stepped Si(001)-(2×1) with nonrebonded SB steps, H-terminated except at the reaction site, reaction CH3* + H* → CH4(g) (recombinative desorption) at two neighbouring atoms of a step's edge (Si-CH3 and Si-H), surface supercell of 4.73 nm² by transition-state theory on HSE06-D3(BJ)//r2SCAN+rVV10 (remark: r2SCAN+rVV10 missed its lab check on barriers; a spin crossing wasn't calculated; a state with two lone dangling bonds may have a lower, spin-polarized form) -> common logarithm of the reaction rate constant over the barrier (s⁻¹) at T = 400 °C -8.8, common logarithm of the reaction rate constant over the barrier (s⁻¹) at T = 600 °C -3.7, common logarithm of the reaction rate constant over the barrier (s⁻¹) at T = 800 °C -0.6, common logarithm of the reaction rate constant over the barrier (s⁻¹) at T = 1000 °C 1.6
amorphous SiO2 with 4.1×10¹⁴ OH/cm², reaction O-SiH(NMe2)2* → O-SiH(NMeCH2)* + HNMe2 (hydrogen transfer between ligands; following O-H* + SiH(NMe2)3 → O-SiH(NMe2)2* + HNMe2; the grafted Si is bonded to one O of the surface), surface supercell of 1.45 nm² by transition-state theory on r2SCAN+rVV10 (remark: not checked against measurements; one patch of a glass that a learned potential made; the products lie above the transition state) -> common logarithm of the reaction rate constant over the barrier (s⁻¹) at T = 100 °C -19.5, common logarithm of the reaction rate constant over the barrier (s⁻¹) at T = 200 °C -12.5, common logarithm of the reaction rate constant over the barrier (s⁻¹) at T = 300 °C -8.0, common logarithm of the reaction rate constant over the barrier (s⁻¹) at T = 400 °C -4.8